DFT results

crystal & space group & case & functional & result \\
\hline
Sc6Au5Ag(010) surface & No. 65 & d_slab = 7.2 Å & PBEsol & work function Φ 3.6 eV \\
NaCrF6 & No. 225 & - & r²SCAN & V/N 16 Å3/atom \\